DFT results

Ag5ScSe4 [C2/m] was studied in r2SCAN, where its volume equals 21.2 Å^3/atom.

Within r2SCAN, Zr3O [R-3c] is found to have a ρ × λ (worst axis) of 51.3 ×10⁻¹⁶ Ω m².

Within r2SCAN, LiCaAlH6 [P-31c] is found to have an avg. Bader vol. (Li) of 3.3 Å^3, an avg. Bader vol. (Ca) of 14.2 Å^3, an avg. Bader vol. (Al) of 4.4 Å^3 and an avg. Bader vol. (H) of 11.8 Å^3.

ScCrTe4 [Imma] was studied in r²SCAN+rVV10, where its minimum chromium–tellurium bond distance d_min equals 2.74 Å and its minimum scandium–tellurium bond distance d_min equals 2.85 Å.